triclinic Be2ZnCd3Te6 [P1, triclinic] by DFT (PBEsol) -> electron effective mass 0.11 electron masses
Ga2TeS [R3m], sheet, 2 layers by SCAN -> electron effective mass 0.20 electron masses
Janus SnSSe [P3m1], sheet, 1 layer by PBE+D3(BJ) -> electron effective mass 0.34 electron masses
HfZrTi6O16 [Pmmm] by DFT (r2SCAN) (remark: doubtful) -> electron effective mass 1.08 electron masses
monoclinic Hf2TiS6 [C2/m, monoclinic], 2D sheet, 1 layer by rSCAN -> electron effective mass 0.55 electron masses
Sc6GaB2Al3N12 [P31m] by DFT (PBEsol) -> electron effective mass 0.45 electron masses
monoclinic Ba3PbS2O10 [Cm, monoclinic] by DFT (PBE) -> electron effective mass 1.42 electron masses
trigonal Mg3SiGe2N6 [P31m, trigonal] by GLLB-SC -> electron effective mass 0.24 electron masses
γ-indium monoselenide [R3m, rhombohedral], 2D sheet, 3 layers by PBE+D3(BJ) -> electron effective mass 0.14 electron masses
HfZrSn2S8 [Pm] by r2SCAN+D3(BJ) -> electron effective mass 0.76 electron masses
monoclinic NaLaHfZrO6 [Cm, monoclinic] by mBJ (remark: doubtful) -> electron effective mass 4.03 electron masses
LiBiCl4 [C2/m] by DFT (LDA) (remark: doubtful) -> electron effective mass 0.69 electron masses
monoclinic Sb4Se3Te3 [C2/m, monoclinic], 2D sheet, 1 layer by PBE+D3(BJ) -> electron effective mass 0.11 electron masses
LiY3S3TeSe [P-6] by DFT (PBE) (remark: doubtful) -> electron effective mass 0.60 electron masses
tetragonal ZrSnSe4 [I-4, tetragonal] by DFT (PBE) -> electron effective mass 0.68 electron masses
monoclinic Ge2Sb2Se2S3 [Cm, monoclinic] by DFT (PBE) (remark: doubtful: the gap is so narrow that the bands may be inverted) -> electron effective mass 0.12 electron masses